DFT results

## InGaZnO4 in the amorphous phase, Ga atom (bonded to 4 O; 3.67 Å from the defect) at an O vacancy holding one H (charge -1; as H on metal; the missing O was bonded to 1 In, 2 Ga and 1 Zn; nearest metals Zn at 1.9 Å, Ga at 1.9 Å, In at 2.5 Å, Ga at 2.9 Å and Ga at 3.1 Å)
r²SCAN results
remark: such values missed their lab check; a learned potential made the glass; it may ionize in a larger cell; metals trap two of the electrons, and in HSE06 such forms are almost never as stable as charge +1; includes a lasting rearrangement of the glass
⁷¹Ga NMR quadrupolar coupling parameter C_Q: 15.9 MHz
EFG tensor asymmetry: 0.41

## amorphous In-Ga oxide (In:Ga = 1:2), Ga atom (neighbours O at 1.93, 1.96, 2.04 and 2.08 Å; H at 1.57 Å; nearest metal Ga at 2.98 Å; 1.57 Å from the defect) at an O vacancy holding two H (charge +2; as one H on metal and a hydroxyl; the missing O was bonded to 3 Ga; nearest metals Ga at 1.8 Å, Ga at 2.3 Å, Ga at 2.7 Å, Ga at 3.0 Å and Ga at 3.0 Å)
LAK on r²SCAN geometries results
remark: such values missed their lab check; a learned potential made the glass
⁷¹Ga NMR quadrupolar coupling parameter C_Q: -28.1 MHz
EFG tensor asymmetry: 0.44

## a-InGaZnO (In:Ga:Zn = 1:2:1), Ga atom (neighbours O at 1.84, 1.85, 1.87 and 1.90 Å; nearest metal Ga at 2.80 Å; 1.93 Å from the defect) at an O vacancy (charge +2; the missing O was bonded to 2 Ga and 1 Zn; nearest metals Ga at 1.9 Å, Zn at 2.3 Å, Ga at 2.6 Å, Zn at 3.2 Å and Zn at 3.2 Å)
r²SCAN results
remark: such values missed their lab check; a learned potential made the glass
⁷¹Ga NMR quadrupolar coupling parameter C_Q: 25.4 MHz
EFG tensor asymmetry: 0.48

## a-InGaZnO (In:Ga:Zn = 1:3:2), Ga atom (bonded to 5 O; 3.18 Å from the defect) at an O vacancy with one H 3.8 Å away (charge -1; as H on metal; the missing O was bonded to 3 Ga; the metals nearest to the vacant site are Ga at 1.4 Å, In at 2.1 Å, Zn at 2.4 Å, Ga at 3.3 Å and Ga at 3.4 Å)
HSE06 on r²SCAN geometries results
remark: such values missed their lab check; a learned potential made the glass; metals trap two of the electrons, and in HSE06 such forms are almost never as stable as charge +1
⁷¹Ga NMR quadrupolar coupling parameter C_Q: 21.0 MHz

## amorphous In-Ga-O with In:Ga = 1:5, Ga atom (bonded to 5 O; to 6 O without the defect; 2.36 Å from the defect) at an O vacancy with two H 4.2 and 7.2 Å away (charge +2; as one H on metal and a hydroxyl; the missing O was bonded to 3 Ga; the metals nearest to the vacant site are Ga at 1.9 Å, Ga at 2.2 Å, Ga at 2.3 Å, Ga at 3.0 Å and Ga at 3.0 Å)
LAK on r²SCAN geometries results
remark: such values missed their lab check; a learned potential made the glass
⁷¹Ga NMR quadrupolar coupling parameter C_Q: -17.0 MHz

## a-InGaZnO (In:Ga:Zn = 1:4:1), Ga atom (bonded to 5 O; 3.21 Å from the defect) at an O vacancy (charge +2; the missing O was bonded to 3 In and 1 Ga; nearest metals In at 2.4 Å, In at 2.5 Å, In at 2.5 Å, Ga at 2.5 Å and Ga at 3.2 Å)
LAK on r²SCAN geometries results
remark: such values missed their lab check; a learned potential made the glass; includes a lasting rearrangement of the glass
⁷¹Ga NMR quadrupolar coupling parameter C_Q: -30.6 MHz

## amorphous Ga-Zn oxide (Ga:Zn = 2:1), Ga atom (bonded to 4 O at 1.84 to 1.87 Å), defect-free, quenched sample 7
r²SCAN with semicore states results
remark: such values missed their lab check; a learned potential made the glass
⁷¹Ga NMR quadrupolar coupling parameter C_Q: -16.9 MHz

## a-InGaZnO (In:Ga:Zn = 1:3:6), Ga atom (bonded to 5 O; 3.70 Å from the defect) at an O vacancy (charge 0; the missing O was bonded to 3 In and 1 Zn; nearest metals In at 2.0 Å, Zn at 2.4 Å, In at 2.5 Å, In at 2.5 Å and In at 3.0 Å)
LAK on r²SCAN geometries results
remark: such values missed their lab check; a learned potential made the glass; it may ionize in a larger cell
⁷¹Ga NMR quadrupolar coupling parameter C_Q: -25.6 MHz

## amorphous Ga-Zn-O with Ga:Zn = 5:1, Ga atom (bonded to 4 O at 1.82 to 1.90 Å) (the higher in coupling of 2 such), sample 5, generated by quenching, no defect introduced
r²SCAN with semicore states results
remark: such values missed their lab check; a learned potential made the glass
⁷¹Ga NMR quadrupolar coupling parameter C_Q: 20.1 MHz

## amorphous In-Ga oxide (In:Ga = 1:1), Ga atom (bonded to 4 O; 3.92 Å from the defect) at an O vacancy holding one H (charge -1; as H on metal; the missing O was bonded to 3 In and 1 Ga; nearest metals Ga at 1.5 Å, In at 2.4 Å, In at 2.4 Å, In at 2.5 Å and Ga at 3.6 Å)
r²SCAN results
remark: such values missed their lab check; a learned potential made the glass; it may ionize in a larger cell; metals trap two of the electrons, and in HSE06 such forms are almost never as stable as charge +1
⁷¹Ga NMR quadrupolar coupling parameter C_Q: 18.2 MHz
EFG tensor asymmetry: 0.24

## amorphous Ga-Zn-O with Ga:Zn = 1:1, Ga atom (bonded to 5 O; 3.79 Å from the defect) at an O vacancy with one H 4.0 Å away (charge -1; as H on metal; the missing O was bonded to 2 Ga and 2 Zn; the metals nearest to the vacant site are Ga at 1.3 Å, Zn at 1.8 Å, Zn at 2.1 Å, Zn at 3.2 Å and Zn at 3.4 Å)
r²SCAN results
remark: such values missed their lab check; a learned potential made the glass; metals trap two of the electrons
⁷¹Ga NMR quadrupolar coupling parameter C_Q: 21.0 MHz
EFG tensor asymmetry: 0.16

## amorphous In-Ga-Zn oxide (In:Ga:Zn = 5:1:6), Ga atom (bonded to 4 O; 3.82 Å from the defect) at interstitial H (charge -1; as H on metal; nearest metals Zn at 1.6 Å, Zn at 1.9 Å, In at 2.0 Å, Zn at 2.2 Å and In at 3.4 Å)
r²SCAN results
remark: such values missed their lab check; a learned potential made the glass; usually not the lowest form at this charge
⁷¹Ga NMR quadrupolar coupling parameter C_Q: -6.5 MHz
EFG tensor asymmetry: 0.77

## a-InGaZnO (In:Ga:Zn = 2:3:1), Ga atom (bonded to 4 O; 3.52 Å from the defect) at an O vacancy (charge +2; the missing O was bonded to 1 In and 2 Ga; nearest metals In at 2.0 Å, Ga at 2.3 Å, Ga at 2.5 Å, Ga at 3.5 Å and Ga at 3.7 Å)
LAK on r²SCAN geometries results
remark: such values missed their lab check; a learned potential made the glass; includes a lasting rearrangement of the glass
⁷¹Ga NMR quadrupolar coupling parameter C_Q: -8.8 MHz

## a-InGaZnO (In:Ga:Zn = 4:1:1), Ga atom (bonded to 5 O; 2.54 Å from the defect) at interstitial H (charge +1; as a hydroxyl; nearest metals Zn at 2.3 Å, Ga at 2.5 Å, In at 2.6 Å, In at 3.4 Å and In at 3.4 Å)
HSE06 on r²SCAN geometries results
remark: such values missed their lab check; a learned potential made the glass; includes a lasting rearrangement of the glass
⁷¹Ga NMR quadrupolar coupling parameter C_Q: 13.1 MHz

## amorphous Ga-Zn oxide (Ga:Zn = 1:2), Ga atom (bonded to 5 O; to 4 O without the defect; 3.71 Å from the defect) at an O vacancy with one H 2.1 Å away (charge +1; as H on metal; the missing O was bonded to 3 Ga; the metals nearest to the vacant site are Ga at 1.9 Å, Ga at 2.2 Å, Ga at 2.4 Å, Zn at 2.6 Å and Zn at 2.7 Å)
LAK on r²SCAN geometries results
remark: such values missed their lab check; a learned potential made the glass
⁷¹Ga NMR quadrupolar coupling parameter C_Q: -22.0 MHz

## amorphous In-Ga-O with In:Ga = 3:1, Ga atom (neighbours O at 1.83, 1.84, 1.91 and 1.97 Å; nearest metal Ga at 3.17 Å; 2.04 Å from the defect) at an O vacancy (charge +2; the missing O was bonded to 3 In and 1 Ga; nearest metals Ga at 2.0 Å, In at 2.3 Å, In at 2.7 Å, In at 2.8 Å and In at 3.1 Å)
LAK on r²SCAN geometries results
remark: such values missed their lab check; a learned potential made the glass
⁷¹Ga NMR quadrupolar coupling parameter C_Q: 22.9 MHz
EFG tensor asymmetry: 0.56

## a-InGaZnO (In:Ga:Zn = 2:1:3), Ga atom (bonded to 5 O; 3.29 Å from the defect) at two interstitial H from a split H2 (charge 0; as one H on metal and a hydroxyl; the metals nearest to either H are Zn at 1.7 Å, Zn at 1.8 Å, Zn at 2.2 Å, In at 2.6 Å and In at 2.8 Å)
LAK on r²SCAN geometries results
remark: such values missed their lab check; a learned potential made the glass
⁷¹Ga NMR quadrupolar coupling parameter C_Q: -9.9 MHz

## a-InGaZnO (In:Ga:Zn = 2:1:1), Ga atom (bonded to 4 O; 3.10 Å from the defect) at interstitial H (charge +1; as a hydroxyl; nearest metals Ga at 2.3 Å, In at 2.6 Å, In at 2.8 Å, Ga at 3.1 Å and In at 3.2 Å)
LAK on r²SCAN geometries results
remark: such values missed their lab check; a learned potential made the glass; includes a lasting rearrangement of the glass
⁷¹Ga NMR quadrupolar coupling parameter C_Q: -9.8 MHz

## a-InGaZnO (In:Ga:Zn = 1:1:2), Ga atom (with a share of the trapped electrons; neighbours O at 1.88, 1.89 and 1.90 Å; nearest metal In at 2.67 Å; 1.61 Å from the defect) at an O vacancy (charge 0; the missing O was bonded to 1 In, 1 Ga and 2 Zn; nearest metals Ga at 1.6 Å, In at 1.6 Å, Zn at 2.7 Å, Zn at 2.9 Å and Ga at 3.1 Å)
HSE06 on r²SCAN geometries results
remark: such values missed their lab check; a learned potential made the glass; the sign means little, as η is near 1
⁷¹Ga NMR quadrupolar coupling parameter C_Q: -14.2 MHz
EFG tensor asymmetry: 0.88

## amorphous In-Ga-O with In:Ga = 2:1, Ga atom (neighbours O at 1.81, 1.82 and 1.85 Å; H at 1.65 Å; nearest metal In at 3.21 Å; 1.65 Å from the defect) at an O vacancy holding one H (charge +1; as H on metal; the missing O was bonded to 2 In and 1 Ga; nearest metals Ga at 1.9 Å, In at 2.1 Å, In at 2.7 Å, In at 3.3 Å and In at 3.5 Å)
LAK on r²SCAN geometries results
remark: such values missed their lab check; a learned potential made the glass
⁷¹Ga NMR quadrupolar coupling parameter C_Q: 9.3 MHz
EFG tensor asymmetry: 0.47

## a-InGaZnO (In:Ga:Zn = 3:1:1), Ga atom (bonded to 4 O; 3.98 Å from the defect) at an O vacancy with one H 3.4 Å away (charge -1; as H on metal; the missing O was bonded to 2 In, 1 Ga and 1 Zn; the metals nearest to the vacant site are In at 1.9 Å, In at 1.9 Å, In at 2.5 Å, Zn at 2.5 Å and Ga at 3.3 Å)
r²SCAN results
remark: such values missed their lab check; a learned potential made the glass; metals trap two of the electrons, and in HSE06 such forms are almost never as stable as charge +1; the sign means little, as η is near 1
⁷¹Ga NMR quadrupolar coupling parameter C_Q: 10.4 MHz
EFG tensor asymmetry: 0.95

## Ga2O3 in the amorphous phase, Ga atom (bonded to 5 O; 2.59 Å from the defect) at interstitial H (charge -1; as a hydroxyl; nearest metals Ga at 2.4 Å, Ga at 2.4 Å, Ga at 2.6 Å, Ga at 2.6 Å and Ga at 2.6 Å)
r²SCAN results
remark: such values missed their lab check; a learned potential made the glass; metals trap two of the electrons; includes a lasting rearrangement of the glass
⁷¹Ga NMR quadrupolar coupling parameter C_Q: 14.7 MHz
EFG tensor asymmetry: 0.77